Computed values

Ba3Ir4Ge4 (I-43m); r2SCAN; reflectance (450 nm) 41 %; reflectance (550 nm) 44 %; reflectance (633 nm) 43 %; reflectance (650 nm) 43 %
Sr2Pd4BiAs3 (P-4m2); r2SCAN; states at the Fermi level per eV per atom of its element (Sr 4d) 0.32; states at the Fermi level per eV per atom of its element (Pd 4d) 0.35; states at the Fermi level per eV per atom of its element (Bi 6s) 0.043; states at the Fermi level per eV per atom of its element (Bi 6p) 0.38; states at the Fermi level per eV per atom of its element (As 4s) 0.057; states at the Fermi level per eV per atom of its element (As 4p) 0.52
monoclinic RbLiPbBr<sub>4</sub> (P2<sub>1</sub>/m); HSE06; calculated least direct gap 4.38 eV; calculated band gap with spin-orbit coupling 3.65 eV; calculated least direct gap with spin-orbit coupling 3.71 eV
hexagonal InVSe<sub>2</sub> (P-6m2); r2SCAN; energy of formation -0.7 eV/atom